DFT results

## Ni(CH2CHCH2)2 adsorbed on the Ni/Si termination of NiSi(111)
rev-vdW-DF2 results
remark: this method missed its lab check
adsorption energy, with more negative values meaning stronger binding: -3.20 eV
formation energy with Ni(s), CH4(g) and H2(g) as reference states: 4.11 eV

## pristine W(110), reaction Mo(CO)6 → Mo(CO)6* (between the inhibitors) at a full inhibitor layer of ethanol (bound by EtOH → C2H5O* + ½ H2; 6.7 per nm²), 1.48 nm² cell
r2SCAN+rVV10 results
remark: not checked against measurements; the inhibitors move aside, over an unknown barrier
ΔE, separated reactants → adsorbed products: -1.87 eV

## hexagonal BN, vacant nitrogen site (Va_N), at the measured lattice, charge 0, spin 1/2, about Cs symmetry, nucleus: N with 3 B at 1.44 to 1.45 Å, 3.94 Å from the atom with the most spin, mean of 2 alike
r2SCAN on HSE06 geometries results
remark: in a test radical the isotropic part was over 25% off the all-electron value
isotropic hyperfine parameter A_iso of ¹⁴N: 0.84 MHz
nitrogen-14 anisotropic hyperfine parameter (A∥ − a)/2: 0.28 MHz

## Cu(110) surface carrying 1.4 adsorbed nitrogen atoms per nm², with no termination before adsorption, 0.72 nm² cell
r2SCAN+rVV10 results
mean net atomic charge (Bader) of added N with 5 Cu neighbours: -1.16 e
average N–Cu distance for added N with 5 bonded Cu neighbours: 1.986 Å

## amorphous In-Ga-Zn-O (In:Ga:Zn = 2:1:3), O atom (bonded to 1 In and 3 Zn; 3.40 Å from the defect) at interstitial H (charge -1; as a hydroxyl; nearest metals Zn at 2.5 Å, Zn at 2.5 Å, Zn at 2.6 Å, In at 2.7 Å and In at 2.7 Å)
r²SCAN results
remark: not checked against measurements; a learned potential made the glass; metals trap two of the electrons, and in HSE06 such forms are almost never as stable as charge +1; includes a lasting rearrangement of the glass; without the cell's charged background, about 0.2 eV higher per unit of positive charge; with the core hole its sign may differ
initial-state O 1s core-level binding energy shift relative to the O average in the defect-free film: -0.57 eV
initial-state chemical shift of the O 1s XPS binding energy from the same atom's defect-free value: -0.12 eV

## ytterbium-doped Hf0.5Zr0.5O2 in the polar Pca2_1 phase, Yb on 18.8% of cation sites with compensating V_O on 4.69% of O sites, stress-free, one quasi-random Hf13Zr13Yb6O61 cell
GGA-PBEsol results
remark: not checked against measurements; the polar phase is strongly distorted
direction-averaged optical permittivity: 5.07

## Li/Nb co-substituted wurtzite GaN with cation-site fractions of 4.17% Li and 4.17% Nb, stress-free, one quasi-random Ga44Li2Nb2N48 cell, single domain
HSE results
remark: the same calculation in r2SCAN+rVV10 missed its lab check
piezoelectric charge coefficient (d33): 3.1 pm/V
piezoelectric charge coefficient (d31): -1.5 pm/V
piezoelectric charge coefficient (d15): -2.8 pm/V
d33,f piezo coefficient of a clamped thin film (c-axis direction): 2.36 pm/V

## gas-phase reaction CoCp2 + Si(OH)4 → Co(OSi(OH)3)Cp + CpH, second reactant: a molecular model of a silanol, in a model with no Si-H; surface modeled: silica
ωB97X-D3(BJ) results
Co-O distance (new bond, first product): 1.81 Å
first-product Mayer bond order for the newly created Co–O bond: 0.83
charge on Co in the first product from Hirshfeld population analysis: 0.42 e
interatomic distance R(H-C) of the newly created bond in the second product: 1.11 Å
H–C Mayer bond order in the second product (new bond): 0.92

## wurtzite Al0.83Sc0.17N with Gd on 16.7% of the cation sites, stress-free, one quasi-random Al32Sc8Gd8N48 cell
r2SCAN+rVV10 results
effective coordination number around Al: 3.9
d_mean(Al), bond length: 1.916 Å
effective coordination number around Gd: 4.0
d_mean(Gd), bond length: 2.238 Å
effective coordination number around Sc: 4.0
d_mean(Sc), bond length: 2.092 Å

## gas-phase reaction AlH(CH3)F → AlF + CH4
CCSD(T)//PBE0-D3(BJ) results
remark: the same calculation in ωB97M-V missed its lab check on main-group barriers
enthalpy barrier at 298 K for one step: 349.9 kJ/mol

## F-43m phase of SiGe with Al-for-Ge substitution at 6.25% of the Ge positions (doping level 1.5×10²¹ cm⁻³), ordered alloy, periodic array of neutral dopants, at the undoped r2SCAN lattice, no spin-orbit coupling
LAK on r2SCAN geometries results
remark: not checked against measurements
shift of the valence band maximum on doping, referenced to the host atomic cores: 0.170 eV
VBM spectral weight: 95 %
Al share of the VB edge: 3.7 %
E_C(doped) − E_C(undoped) with the host cores aligned: 0.095 eV
spectral weight retained by the conduction band edge: 98 %
CBM weight on Al: 1.7 %

## amorphous In-Ga-Zn-O (In:Ga:Zn = 1:1:4), O atom (bonded to 1 In and 3 Zn at 2.00 to 2.23 Å), defect-free, quenched sample 1
r2SCAN with semicore states results
remark: such values missed their lab check; a learned potential made the glass
electric quadrupole coupling constant C_Q of the O-17 nucleus: 3.47 MHz